Within HSE06 on r²SCAN geometries, an O atom (bonded to 1 In, 1 Ga and 1 Zn; 2.45 Å from the defect) at interstitial H (charge -1; as H on metal; nearest metals Zn at 1.6 Å, In at 2.1 Å, Ga at 2.4 Å, Ga at 3.1 Å and Ga at 3.2 Å) in amorphous In-Ga-Zn-O (In:Ga:Zn = 1:3:2) (remark: such values missed their lab check; a learned potential made the glass; usually not the lowest form at this charge; includes a lasting rearrangement of the glass) is found to have a ¹⁷O quadrupolar coupling constant C_Q of 5.90 MHz. Within GGA-PBEsol, monoclinic (P21/c) HfO<sub>2</sub> with Y on 12.5% and Ce on 6.25% of cation sites and compensating vacancies on 3.12% of O sites (fully relaxed, single Hf<sub>26</sub>Y<sub>4</sub>Ce<sub>2</sub>O<sub>62</sub> SQS) is found to have a mean static dielectric constant at fixed strain of 18.8, a smallest principal static relative permittivity, strain-clamped of 16.9, a middle eigenvalue of the static dielectric tensor at fixed strain of 18.8 and a highest principal static relative permittivity at constant strain of 20.8. Within r²SCAN-D4//ωB97X-D3(BJ), gaseous GeCl3(dmp) (name: trichloro(3-dimethylaminopropyl)germane) (remark: not checked against measurements) is found to have an IE_v of 8.58 eV, a first adiabatic ionization energy of 7.57 eV, an AEA of 1.42 eV and an anion VDE of 2.79 eV. the gas-phase dissociation Mo(NtBu)Br2⁻ → Mo(NtBu)Br⁻ + Br was studied in ωB97M-V//ωB97X-D3(BJ) (remark: not checked against measurements; a ground state's spin is unsure), where its dissociation energy at 0 K equals 3.85 eV. An ordered monolayer of the alcohol C8H18O (R-OH → RO* + ½ H2, R = octyl) on pristine (111) facet of Cu (coverage 3.64 molecules nm⁻², 1 per surface cell) was studied in rev-vdW-DF2, where its total number of gauche linkages in the tails equals 0 per cell, its average number of bonds between adsorbate and surface, N<sub>b</sub> equals 3 per molecule and its average O–Cu bond length (molecule–surface) equals 2.04 Å. Within B2GP-PLYP-D3(BJ)//ωB97X-D3(BJ), dissociative electron ionisation of an isolated InO(OH) molecule into In(OH)⁺, atomic oxygen and 2 outgoing electrons (remark: not checked against measurements) is found to have a reaction threshold energy from thermochemistry at 0 K of 11.49 eV. the reaction [NbO(OH)4(H2O)]⁻ + C2H4O2 ⇌ [NbO(C2H3O2)(OH)3(H2O)]⁻ + H2O in aqueous solution (ligand, in any protonation state: acetate) was studied in ωB97M-V/SMD//B3LYP-D4 with 12 explicit outer waters plus a DLPNO-CCSD(T) correction found without them (remark: not checked against measurements, and ωB97M-V/SMD's mean absolute error on binding constants is 1.8 log units), where its log K<sub>eq</sub> at 25 °C equals 4.8. An In atom (bonded to 5 O; 3.48 Å from the defect) at an O vacancy holding one H (charge -1; as H on metal; the missing O was bonded to 2 In, 1 Ga and 1 Zn; nearest metals Ga at 2.1 Å, In at 2.1 Å, Zn at 2.4 Å, In at 2.5 Å and In at 3.6 Å) in amorphous In-Ga-Zn oxide (In:Ga:Zn = 3:2:1) was studied in LAK on r²SCAN geometries (remark: such values missed their lab check, which had only other elements; a learned potential made the glass; metals trap two of the electrons, and in HSE06 such forms are almost never as stable as charge +1; includes a lasting rearrangement of the glass), where its ¹¹⁵In NMR quadrupolar coupling parameter C_Q equals -220 MHz. Within r²SCAN+rVV10, the band of the bend of OH bonded to Hf (mixed with the bend of OH bonded to two Hf; the higher in wavenumber of 2 such; one mode per cell) on amorphous HfO<sub>2</sub> surface model (OH coverage = 6.7 nm⁻²) (cell area 1.2 nm²) (remark: such values missed their lab check in r2SCAN+rVV10; one small patch, and a learned potential made the glass) is found to have a harmonic vibrational wavenumber ν̃ of 821 cm-1. Within ωB97M-V//r²SCAN+rVV10, the reaction C4H11O3Si* + H* → Si(nBu)(OH)3 at a full inhibitor layer of butyltrihydroxysilane (bound by Si(nBu)(OH)3 + H* → SiC4H11O2* + H2O; 2.8 per nm²) on amorphous SiO<sub>2</sub> film surface with an areal OH density of 4.1/nm² (1.45 nm² supercell) (remark: r2SCAN+rVV10 missed its lab check on layers' densities and losses; one patch of a glass that a learned potential made; the slab has a lower form) is found to have a reaction energy to the adsorbed products of 1.61 eV, an energy of reaction to the separated products of 3.02 eV and an energy cost of desorbing the volatile by-product of 1.41 eV. Within LAK on r²SCAN geometries, a Zn atom (bonded to 4 O at 1.91 to 2.07 Å) in amorphous In-Ga-Zn-O (In:Ga:Zn = 2:1:2) (defect-free, melt-quenched sample 1) (remark: such values missed their lab check; a learned potential made the glass) is found to have an electric quadrupole interaction constant C_Q(⁶⁷Zn) of 21.4 MHz. Within transition-state theory on ωB97M-V//r²SCAN+rVV10, H2O adsorbed on a full inhibitor layer of butylphosphonic acid (bound by BuPO3H2 + OH* → PC4H10O3* + H2O; 4.7 per nm²) on amorphous Ta<sub>2</sub>O<sub>5</sub> film surface with an areal OH density of 4.7/nm² (surface cell area 1.27 nm², p = 10 Pa) (remark: r2SCAN+rVV10 missed its lab check on layers' densities and losses; one patch of a glass that a learned potential made; the reference surface relaxed to a lower form; the slab has a lower form) is found to have a log10 of the equilibrium fractional coverage of the molecular (non-dissociated) precursor state at 250 °C, ignoring its reactions of -6.5. Within r²SCAN ΔSCF on HSE06 geometries, a Si atom (bonded to 1 O at 1.66 Å and 3 Si at 2.38 to 2.40 Å; 0.6 Å into the Si from the Si/SiO2 interface at the channel's lower face) in a stack of HfO<sub>2</sub> on SiO<sub>2</sub>/Si(110) (remark: atoms' shifts narrowly missed their lab check; one small model of the interface; the frozen core made Si's shifts 12% too large in test molecules) is found to have a silicon 2p binding energy minus its average over the interior of the Si layer of 0.88 eV. Within ωB97M-V/C-PCM//B3LYP-D4, the Ga–O bond-breaking reaction between the Ga silicate model cluster [Ga(OH)<sub>3</sub>-OSi(OH)<sub>3</sub>]⁻ and HF<sub>2</sub>⁻ in aqueous medium (extra explicit waters: 3, etchant: 1 M, path: new group binds to the metal first) (remark: this method missed its lab check; continuum solvation is poor at so high a charge; includes the metal's uptake of water; the metal may hold too few waters; forms with a further bridge, which can be much lower, were left out) is found to have a Gibbs free energy of the product complex relative to the separated reactants at 25 °C of 1.3 kJ mol⁻¹. Mn on Si's site in beta-Si3N4 [P63/m] (net spin 2 μB at charge +1 and 3 μB at charge 0) was studied in DD-r²SCAN (remark: such values missed their lab check), where its PL FWHM (0 K, electron capture, initial charge +1) equals 0.64 eV. Within scalar-relativistic CCSD(T), an isolated pair of neutral Zr and Mo atoms (lowest electronic state found, relative to the separate atoms) (remark: not checked against measurements) is found to have an interaction energy at a separation of 2 Å of -2.786 eV. Within GGA-PBEsol, Sc-doped layered hexagonal AlN (8.33% of cation sites, layers held flat) (fully relaxed, single Al<sub>44</sub>Sc<sub>4</sub>N<sub>48</sub> SQS) (remark: not checked against measurements) is found to have an energy difference from the wurtzite phase, E − E<sub>wurtzite</sub> of 138.6 meV per formula unit. Within r²SCAN, an O atom (bonded to 1 In and 2 Zn; to 1 In and 3 Zn without the defect; 2.94 Å from the defect) at an O vacancy (charge 0; the missing O was bonded to 1 In and 3 Zn; nearest metals Zn at 1.6 Å, Zn at 1.7 Å, In at 2.2 Å, Zn at 2.6 Å and Zn at 3.1 Å) in amorphous In-Zn-O with In:Zn = 1:5 (remark: not checked against measurements; a learned potential made the glass; with the core hole its sign may differ) is found to have an O 1s BE shift (initial state only) vs. mean O BE of the defect-free film of -0.09 eV and an initial-state contribution to the O 1s binding energy shift, referenced to the same atom with no defect present of 0.00 eV. the isolated neutral Rh–I diatomic system (most stable electronic state found, E = 0 for the dissociated atoms) was studied in scalar-relativistic CCSD(T) (remark: not checked against measurements), where its interaction energy at a separation of 1.6 Å equals 16.71 eV, its interaction energy at a separation of 1.8 Å equals 4.796 eV, its interaction energy at a separation of 2 Å equals -0.150 eV and its interaction energy at a separation of 2.2 Å equals -2.016 eV. Bi substituting for C in 3C-SiC (defect charge +1, concentration 1e20 cm⁻³, carrier-phonon scattering not included) was studied in HSE06 (partly with r²SCAN force constants) + T-matrix and Boltzmann transport (remark: the same calculation in r2SCAN missed its lab check on dopants that give free carriers; the defect's scattering is probably a little low), where its mean phonon relaxation rate due to defect scattering at 2 THz equals 9.4 ns⁻¹, its mean phonon relaxation rate due to defect scattering at 3 THz equals 1000 ns⁻¹, its mean phonon relaxation rate due to defect scattering at 4 THz equals 130 ns⁻¹, its mean phonon relaxation rate due to defect scattering at 6 THz equals 54 ns⁻¹, its mean phonon relaxation rate due to defect scattering at 8 THz equals 130 ns⁻¹ and its mean phonon relaxation rate due to defect scattering at 12 THz equals 120 ns⁻¹. Within r²SCAN+rVV10, a parallel bilayer of PtS2 on HfS2 midway between AbC AbC and AbC BcA stacking (stacking listed bottom to top, anions in uppercase, layers strained to a common in-plane lattice constant) (remark: not checked against measurements) is found to have a stacking energy relative to AbC AbC of 26.40 meV per unit cell, a spacing of the atomic planes bounding the van der Waals gap of 3.130 Å and an electrostatic potential difference (vacuum above minus vacuum below) of -30.4 mV. Within r²SCAN, an O atom (bonded to 3 In and 1 Zn at 1.93 to 2.59 Å) in amorphous In-Zn-O with In:Zn = 5:1 (defect-free, melt-quenched sample 1) (remark: such values missed their lab check; a learned potential made the glass) is found to have a ¹⁷O quadrupolar coupling constant C_Q of 3.51 MHz and a quadrupolar asymmetry of 0.78. Within r²SCAN+rVV10, GeH4 adsorbed on a free sheet of graphene (coverage 0.77 per nm², intact) (remark: not checked against measurements) is found to have an adsorption energy (negative if bound) of -0.21 eV. Within CCSD(T)//ωB97X-D3(BJ), the gas-phase ligand-exchange reaction WCl<sub>6</sub> + AlH<sub>3</sub> → WHCl<sub>5</sub> + AlH<sub>2</sub>Cl (remark: not checked against measurements; part of the path wasn't followed, so the barrier may be higher; its basis overbinds saddles with such heavy atoms, so the barrier is probably too low) is found to have an enthalpy of the singlet transition state relative to the separated reactants at 298 K of 12.6 kJ mol⁻¹.